Computed values

Formula & Case & Theory & Remark & Result \\
\hline
GaF$_{3}$(01$\bar{1}$2) at its fivefold site & reaction Ga* + F* + Sn(acac)2(g) → Ga(acac)* + SnF(acac)(g) at a top Ga atom (originally bonded to 5 F), 2.01 nm² cell & RPBE//r²SCAN+rVV10 & not checked against measurements & energy of reaction for ligand uptake -0.74 eV \\
hydroxylated α-cristobalite SiO$_{2}$(101) with 4.9 single silanols per nm² & reaction O-Hf(OMe)3* → O-HfH(OMe)2* + H2C=O (β-hydride elimination; following O-H* + Hf(OMe)4 → O-Hf(OMe)3* + MeOH; the grafted Hf is bonded to one O and one OH of the surface), 1.63 nm² cell & r²SCAN+rVV10 & not checked against measurements & reaction energy ΔE$_{r}$ to the isolated products 3.12 eV; ΔE$_{r}$ to the adsorbed product state, prior to desorption 2.35 eV; E$_{des}$ of the gaseous product 0.76 eV \\
bcc Mo Σ5 (210)[001] symmetrical tilt grain boundary with Ge impurity & substituting for Mo 2.4 Å from the boundary plane, one solute atom per 0.89 nm² & DFT-r2SCAN & this method missed its lab check & solute segregation energy, referenced to a substitutional site in bulk Mo (negative values favour segregation) -0.44 eV \\
cubic titanium monocarbide & Cr at the Ti position ($\mathrm{Cr_{Ti}}$) & RPBE & not checked against measurements & principal value of the isotropic elastic dipole tensor, P (positive = expansive) -5.6 eV \\